compound; space group; case; method; surface energy [J/m2]
Lu2CuAl; P4/mmm; (102) surface; r²SCAN; 1.26
Hf-Cu-Au compound Hf4CuAu3; Pmm2; (001) surface plane; PBEsol; 1.69
yttrium germanide Y3Ge2; R-3; (10-10) surface plane; PBEsol; 1.20
Ta2S3; P63/mmc; (0001) surface; r²SCAN; 0.04